Computed values

Formula, System, Functional, Remark, Result
reaction Rh(acac)(cod)* → Rh(cyclo[CH2CH2CHCHCH2CHCHCH])(acac)* + H* on Rh(211) precovered with 1.1 acac per nm², "1.78 nm² cell, acac: acetylacetonate, cod: 1,5-cyclooctadiene", harmonic transition-state theory on rev-vdW-DF2, "this method missed its lab check on clean surfaces' barriers; may be too fast, as any rise to the separated fragments isn't counted", lg(k_fwd/s⁻¹) at 200 °C 8.8; lg(k_fwd/s⁻¹) at 300 °C 9.6; lg(k_fwd/s⁻¹) at 400 °C 10.1; log10 of the unblocked reaction probability per gas-surface encounter at 300 °C (no blocking by the layer) 0.0
reaction Si2H6* → 2 SiH3* on Si-terminated tetragonal MoSi2(112) precovered with 4.0 N(CH3)2 per nm², 1.24 nm² cell, harmonic transition-state theory on optB88-vdW//rev-vdW-DF2, "the same calculation in rev-vdW-DF2 missed its lab check on clean surfaces' barriers; the barrier may be too high, as the path starts above the reactants' lowest state", lg(k_fwd/s⁻¹) at 200 °C -5.3; lg(k_fwd/s⁻¹) at 300 °C -2.5; lg(k_fwd/s⁻¹) at 400 °C -0.5; log10 of the unblocked reaction probability per gas-surface encounter at 300 °C (no blocking by the layer) -14.0
reaction Hf(N(CH3)2)4(NH)* → Hf(HN(CH3)2)(N(CH3)2)3N* on Hf/N-terminated HfN(100), -, harmonic transition-state theory on r2SCAN+rVV10//rev-vdW-DF2, the same calculation in rev-vdW-DF2 missed its lab check on barriers, lg(k_fwd/s⁻¹) at 200 °C -4.4; lg(k_fwd/s⁻¹) at 300 °C -1.6; lg(k_fwd/s⁻¹) at 400 °C 0.4; base-10 logarithm of the reverse reaction rate constant in s⁻¹ at 300 °C 6.2
the reaction HCOOH* → CHOH* + O* on Mo(110) precovered with 1.1 PhMe per nm², 1.75 nm² cell, harmonic transition-state theory on optB88-vdW//rev-vdW-DF2, the same calculation in rev-vdW-DF2 missed its lab check on clean surfaces' barriers, "lg(k_fwd/s⁻¹) at 200 °C 8.4; lg(k_fwd/s⁻¹) at 300 °C 9.2; lg(k_fwd/s⁻¹) at 400 °C 9.8; log₁₀(k_−1/s⁻¹), reverse step, per site with θ = 1 for each reacting adsorbate, T = 300 °C -1.3"
reaction Ir(MeCp)(cod)* + O* → Ir(cyclo[CH2CH2CHCHCH2CHCHCH])(MeCp)* + OH* on Ir(100), "cod: 1,5-cyclooctadiene", harmonic transition-state theory on optB88-vdW//rev-vdW-DF2, the same calculation in rev-vdW-DF2 missed its lab check on barriers, "log10 of the forward rate coefficient in s⁻¹ per surface site at 200 °C, for unit coverages of the reactants 3.1; log10 of the forward rate coefficient in s⁻¹ per surface site at 300 °C, for unit coverages of the reactants 4.8; log10 of the forward rate coefficient in s⁻¹ per surface site at 400 °C, for unit coverages of the reactants 6.0"
elementary step CH₂CNH* → CH₂CN* + H* at the Co/Si-terminated (110) surface of CoSi₂, -, harmonic transition-state theory on RPBE//rev-vdW-DF2, -, "lg(k_fwd/s⁻¹) at 200 °C 1.2; lg(k_fwd/s⁻¹) at 300 °C 3.3; lg(k_fwd/s⁻¹) at 400 °C 4.8; log₁₀(k_−1/s⁻¹), reverse step, per site with θ = 1 for each reacting adsorbate, T = 300 °C 8.1; log10 of the reaction probability per incident gas molecule at 300 °C -2.6"
reaction Ni(acac)2* → Ni(acac)* + acac* on Al/Ni-terminated NiAl(110) precovered with 1.2 acac per nm², "1.64 nm² cell, acac: acetylacetonate", harmonic transition-state theory on optB88-vdW//rev-vdW-DF2, "the same calculation in rev-vdW-DF2 missed its lab check on clean surfaces' barriers; the barrier may be far too high, as the path may not begin at the reactant's lowest pose; the path may rise further; only an estimate, as no saddle converged; may be too fast, as any rise to the separated fragments isn't counted", lg(k_fwd/s⁻¹) at 200 °C 6.0; lg(k_fwd/s⁻¹) at 300 °C 7.5; lg(k_fwd/s⁻¹) at 400 °C 8.5; log10 of the unblocked reaction probability per gas-surface encounter at 300 °C (no blocking by the layer) 0.0
Si₂Cl₆* → SiCl₂SiCl₃* + Cl* on Ni/Si-terminated NiSi(111) with 6.9 preadsorbed CO per nm², 1.16 nm² cell, harmonic transition-state theory on RPBE//rev-vdW-DF2, "the surface itself rearranges; the barrier may be too low, as DFT didn't follow the whole path; may be too fast, as any rise to the separated fragments isn't counted; the reactant is unbound in this method, so this means little", lg(k_fwd/s⁻¹) at 200 °C -5.3; lg(k_fwd/s⁻¹) at 300 °C -2.1; lg(k_fwd/s⁻¹) at 400 °C 0.1
the reaction SiH3Cl* → SiH3* + Cl* on Ni-terminated δ-Ni2Si(100) (axes b < a < c) precovered with 13.4 Si per nm², 1.05 nm² cell, harmonic transition-state theory on optB88-vdW//rev-vdW-DF2, the same calculation in rev-vdW-DF2 missed its lab check on clean surfaces' barriers, lg(k_fwd/s⁻¹) at 200 °C 5.7; lg(k_fwd/s⁻¹) at 300 °C 6.7; lg(k_fwd/s⁻¹) at 400 °C 7.5; log10 of the reaction probability per incident gas molecule at 300 °C -4.4
surface reaction CHCCHCHCHO_ads → CHCCHCHCO_ads + H_ads on single-crystal Pt(111), -, harmonic transition-state theory on r2SCAN+rVV10//rev-vdW-DF2, the same calculation in rev-vdW-DF2 missed its lab check on barriers, "lg(k_fwd/s⁻¹) at 200 °C 9.4; lg(k_fwd/s⁻¹) at 300 °C 10.1; lg(k_fwd/s⁻¹) at 400 °C 10.6; log₁₀(k_−1/s⁻¹), reverse step, per site with θ = 1 for each reacting adsorbate, T = 300 °C 1.9; log10 of the reaction probability per incident gas molecule at 300 °C 0.0"
reaction Al(dmap)I2* → Al(dmap)I* + I* on Al/Cu-terminated η2-CuAl(001) (axes b < c < a), dmap: 1-dimethylamino-2-propoxide, harmonic transition-state theory on RPBE//rev-vdW-DF2, -, "lg(k_fwd/s⁻¹) at 200 °C 9.0; lg(k_fwd/s⁻¹) at 300 °C 9.6; lg(k_fwd/s⁻¹) at 400 °C 10.1; log₁₀(k_−1/s⁻¹), reverse step, per site with θ = 1 for each reacting adsorbate, T = 300 °C 5.7; log10 of the reaction probability per incident gas molecule at 300 °C -3.7"
reaction AlH(CH3)2* → Al(CH3)2* + H* on Al-terminated RuAl(100) precovered with 1.9 tmm per nm², "1.07 nm² cell, tmm: trimethylenemethane", harmonic transition-state theory on r2SCAN+rVV10//rev-vdW-DF2, the same calculation in rev-vdW-DF2 missed its lab check on clean surfaces' barriers, "lg(k_fwd/s⁻¹) at 200 °C -2.0; lg(k_fwd/s⁻¹) at 300 °C 0.8; lg(k_fwd/s⁻¹) at 400 °C 2.7; log₁₀(k_−1/s⁻¹), reverse step, per site with θ = 1 for each reacting adsorbate, T = 300 °C 8.6; log10 of the unblocked reaction probability per gas-surface encounter at 300 °C (no blocking by the layer) 0.0"
the reaction NH3* + I* → NH2* + HI* on Si-terminated HfSi(210) (axes b < c < a), -, harmonic transition-state theory on optB88-vdW//rev-vdW-DF2, the same calculation in rev-vdW-DF2 missed its lab check on barriers; a lower minimum lies just before the saddle, "log10 of the forward rate coefficient in s⁻¹ per surface site at 200 °C, for unit coverages of the reactants -3.7; log10 of the forward rate coefficient in s⁻¹ per surface site at 300 °C, for unit coverages of the reactants -0.8; log10 of the forward rate coefficient in s⁻¹ per surface site at 400 °C, for unit coverages of the reactants 1.3"
reaction Ru(EtCp)2* → Ru(EtCp)* + (EtCp)* on Ru(0001) precovered with 7.5 CO per nm², 1.59 nm² cell, harmonic transition-state theory on RPBE//rev-vdW-DF2, "DFT didn't follow the whole path; may be too fast, as any rise to the separated fragments isn't counted; the reactant is unbound in this method, so this means little", lg(k_fwd/s⁻¹) at 200 °C -3.2; lg(k_fwd/s⁻¹) at 300 °C -0.4; lg(k_fwd/s⁻¹) at 400 °C 1.5
reaction CCCHCC* → CCHCC* + C* on Al/Cu-terminated θ-CuAl₂(101), -, harmonic transition-state theory on RPBE//rev-vdW-DF2, "the saddle has no imaginary mode on a rigid slab; the barrier may be too low, as DFT didn't follow the whole path", lg(k_fwd/s⁻¹) at 200 °C -4.9; lg(k_fwd/s⁻¹) at 300 °C -1.8; lg(k_fwd/s⁻¹) at 400 °C 0.4
CH₂OH* → CH₂* + OH* on aluminum-terminated D0₂₃-phase ZrAl₃(110), -, harmonic transition-state theory on RPBE//rev-vdW-DF2, -, "lg(k_fwd/s⁻¹) at 200 °C 6.5; lg(k_fwd/s⁻¹) at 300 °C 7.8; lg(k_fwd/s⁻¹) at 400 °C 8.7; log₁₀(k_−1/s⁻¹), reverse step, per site with θ = 1 for each reacting adsorbate, T = 300 °C -8.5"
the reaction Mo(NH3)(PF3)3* → Mo(NH3)(PF3)2* + PF3* on Mo/N-terminated β-Mo2N(001), -, harmonic transition-state theory on RPBE//rev-vdW-DF2, "a lower path, on which other bonds change too, may exist; only an estimate, as no saddle converged", "lg(k_fwd/s⁻¹) at 200 °C 8.5; lg(k_fwd/s⁻¹) at 300 °C 9.2; lg(k_fwd/s⁻¹) at 400 °C 9.7; log₁₀(k_−1/s⁻¹), reverse step, per site with θ = 1 for each reacting adsorbate, T = 300 °C 8.8"
dissociation of adsorbed CHC into C2* and H* on Al-terminated Ni₂Al₃(10-11), -, harmonic transition-state theory on optB88-vdW//rev-vdW-DF2, the same calculation in rev-vdW-DF2 missed its lab check on barriers, "lg(k_fwd/s⁻¹) at 200 °C 3.9; lg(k_fwd/s⁻¹) at 300 °C 5.5; lg(k_fwd/s⁻¹) at 400 °C 6.7; log₁₀(k_−1/s⁻¹), reverse step, per site with θ = 1 for each reacting adsorbate, T = 300 °C 6.2"
reaction cyclo[CH(SiI₃)CHCHCHCH]* → cyclo[CH(SiI₂)CHCHCHCH]* + I* on Si-terminated ZrSi₂(021) (axes c < a < b), -, harmonic transition-state theory on r2SCAN+rVV10//rev-vdW-DF2, the same calculation in rev-vdW-DF2 missed its lab check on barriers, "lg(k_fwd/s⁻¹) at 200 °C 5.7; lg(k_fwd/s⁻¹) at 300 °C 6.9; lg(k_fwd/s⁻¹) at 400 °C 7.8; log₁₀(k_−1/s⁻¹), reverse step, per site with θ = 1 for each reacting adsorbate, T = 300 °C -2.5; log10 of the reaction probability per incident gas molecule at 300 °C 0.0"
"Si₃H₈* → SiH₃SiH₂SiH₂* + H* on O-precovered, Si-terminated Mo₃Si(110) (17.0 O/nm²)", 1.35 nm² cell, harmonic transition-state theory on RPBE//rev-vdW-DF2, "the surface itself rearranges; the layer rearranges into a lower form than its reference; an adsorbed state may be short-lived; it may split as it lands; the layer has a lower arrangement that the search missed; counts from the reactant's rearranged layer; the top may be too high, as its layer is in a higher form than the reactant's; the search may have missed a lower arrangement of the layer; may include a further rebuilding of the surface; a lower path, on which other bonds change too, may exist; the reactant is unbound in this method, so this means little", lg(k_fwd/s⁻¹) at 200 °C -2.0; lg(k_fwd/s⁻¹) at 300 °C 0.5; lg(k_fwd/s⁻¹) at 400 °C 2.3
"surface SiH₃CH₃ splitting into CH₃ and SiH₃, all adsorbed, on Co/Si-terminated CoSi(100) precovered with 4.3 PF₃ per nm²", 1.17 nm² cell, harmonic transition-state theory on r2SCAN+rVV10//rev-vdW-DF2, the same calculation in rev-vdW-DF2 missed its lab check on clean surfaces' barriers; the slab's lower magnetic state isn't used, "lg(k_fwd/s⁻¹) at 200 °C -1.6; lg(k_fwd/s⁻¹) at 300 °C 0.8; lg(k_fwd/s⁻¹) at 400 °C 2.5; log₁₀(k_−1/s⁻¹), reverse step, per site with θ = 1 for each reacting adsorbate, T = 300 °C 0.5; log10 of the unblocked reaction probability per gas-surface encounter at 300 °C (no blocking by the layer) -4.8"
the reaction Ru(acac)2(CO)2* → Ru(CH3C(O)CC(CH3)O)(acac)(CO)2* + H* on Ru/Si-terminated CsCl-type RuSi(110), acac: acetylacetonate, harmonic transition-state theory on optB88-vdW//rev-vdW-DF2, the same calculation in rev-vdW-DF2 missed its lab check on barriers, lg(k_fwd/s⁻¹) at 200 °C 2.7; lg(k_fwd/s⁻¹) at 300 °C 4.5; lg(k_fwd/s⁻¹) at 400 °C 5.8
"elementary step *SiHCl₂ → *SiHCl + *Cl on the Si/Ti-terminated (131) facet of TiSi₂ (C54 structure, a < b < c)", -, harmonic transition-state theory on RPBE//rev-vdW-DF2, "no saddle, as the path falls straight to the products", "lg(k_fwd/s⁻¹) at 200 °C 13.0; lg(k_fwd/s⁻¹) at 300 °C 13.1; lg(k_fwd/s⁻¹) at 400 °C 13.1; log₁₀(k_−1/s⁻¹), reverse step, per site with θ = 1 for each reacting adsorbate, T = 300 °C 4.3"
reaction Si₂Cl₆* → SiCl₂SiCl₃* + Cl* on Si-terminated NbSi₂(10-12) precovered with 3.3 N(CH₃)₂ per nm², 1.53 nm² cell, harmonic transition-state theory on optB88-vdW//rev-vdW-DF2, "the same calculation in rev-vdW-DF2 missed its lab check on clean surfaces' barriers; an adsorbed state may be short-lived; the layer rearranges into a higher form than its reference, and a lower one may exist; the search may have missed a lower arrangement of the layer; getting through the layer probably has a higher barrier; may be too fast, as any rise to the separated fragments isn't counted", lg(k_fwd/s⁻¹) at 200 °C 11.1; lg(k_fwd/s⁻¹) at 300 °C 11.3; lg(k_fwd/s⁻¹) at 400 °C 11.4